ordered Sn0.5Ge0.5S0.5Te0.5 (Cm, No. 8) by PET-MAD-S 1.6 (machine-learned potential) → cell volume per atom 27.3 Å3/atom